DFT results

Formula	System	Functional	Nearest surface Ru distance from adsorbate C [Å]
atomic C adsorbed on Ru(0001) precovered with 3.9 O per nm²	1.02 nm² cell	rev-vdW-DF2	1.92